First-principles data

crystal	symmetry	case	method	remark	result	observed
Cu$_3$Pt(111) slab	Pm$\bar{3}$m	6.4 Å film	PBE	doubtful	density of states within about 0.2 eV of the Fermi level 0.343 states/eV per atom	-
ordered Mg$_{0.8}$Zn$_{0.2}$O	Immm	-	PBEsol	-	transverse speed of sound in a polycrystal 5.089 km/s; elastic Debye temperature 793.8 K	-
TiPN$_3$	Amm2	-	PBE	-	volume 13.0 Å³ per atom	-
Lu	P63/mmc	(0001) surface, 8.0 Å film	r2SCAN+SOC	-	calculated band gap 0.00 eV	bulk Lu (P63/mmc): band gap = 0 eV (a metal, no gap)
Mo(311) slab	-	6.6 Å film	PBEsol	-	surface energy 3.52 J/m²	Mo (bcc, Im-3m): mean surface energy = 2.2 J/m²
Si$_3$C	R3m	Al$_\text{Si}$ center (next to 3 C), 1 in 21	r²SCAN	-	density of states within about 0.4 eV of the Fermi level 0.129 states/eV per atom	-
Sr2MnO4	I4/mmm	neutral Mn-on-Sr antisite, 28-atom cell, from the pure elements	PBEsol	-	defect formation energy 4.74 eV	-
RhCo(11$\bar{2}$0) slab	R$\bar{3}$m	3.9 Å film	PBEsol	-	work function 4.41 eV	-
Zr2Ta3	R-3m	(0001) surface, 9.8 Å film	PBE	-	density of states within about 0.2 eV of the Fermi level 1.460 states/eV per atom	-
Ti4CN3	Pm-3m	S substituting for C, 1 in 4	PBEsol	doubtful	substitution energy 0.96 eV	-
Pt3PdSi2	C222	Ag substituting for Pd, 1 in 4	PET-OMat-S (machine-learned potential)	-	substitution energy 1.51 eV	-
1T-LiTiS$_2$	P$\bar{3}$m1	As$_\text{S}$ center, 25% As	LDA	-	density of states within about 0.4 eV of the Fermi level 0.449 states/eV per atom	-
HfTa$_2$C$_3$	Immm	B$_\text{C}$ center (site 2 of 2), 6.67% B	r²SCAN	-	lattice constant a 3.199 Å; lattice constant b 4.526 Å; lattice constant c 9.596 Å; mean distance from the doped site to its 6 nearest neighbours 2.277 Å; change in volume per atom 0.596 %	-
GaSb	-	neutral Ga$_\text{Sb}$ center, 32-atom cell	PBE	-	mean outward shift of the defect site's first shell of neighbours -0.201 Å; largest shift of a host atom 0.201 Å	-
InCu$_3$O$_2$(0001) slab	R$\bar{3}$m	13.1 Å film	PBEsol	-	ionization potential 4.30 eV	-
FeNiB$_2$(010) slab	Pmn2$_1$	5.1 Å film	PBEsol	doubtful	mean distance to the nearest neighbour 1.916 Å; distance between the film's outermost nuclei 3.955 Å; shortest distance between two atoms 1.811 Å	-
TiTaC$_2$	R$\bar{3}$m	Zr$_\text{Ta}$ center, 1 in 7	rev-vdW-DF2	doubtful: it includes the strain energy of another functional's geometry	substitution energy -0.24 eV	-
GeC$_7$	P$\bar{4}$3m	Si$_\text{Ge}$ center, 1 in 8	MACE-MPA-0 (machine-learned potential)	-	substitution energy -2.20 eV	-
face-centered cubic Li(001) slab	-	15.1 Å film	SCAN	-	density of states within about 0.2 eV of the Fermi level 0.479 states/eV per atom	-
Al	Fm-3m	(001) surface, 4.0 Å film	LDA	-	surface energy 1.14 J/m²	Al (fcc, Fm-3m): mean surface energy = 1.14 J/m²
WN(10$\bar{1}$0) slab	P6$_3$/mmc	7.3 Å film	PBE	-	density of states within about 0.4 eV of the Fermi level 0.436 states/eV per atom	-
ordered W$_{0.5}$Mo$_{0.5}$O$_3$	Pm	two-dimensional structure, 1 layer	PBE	doubtful: it includes the strain energy of another functional's geometry	energy of formation -1.99 eV per atom	-
BaCaTi2O6	P4/mmm	-	LDA+U	-	calculated band gap 2.09 eV	-
TaMo$_3$S$_8$	P$\bar{6}$m2	P$_\text{S}$ center (site 4 of 4), 1 in 24	PBE+D3(BJ)	-	density of states within about 0.4 eV of the Fermi level 0.251 states/eV per atom	-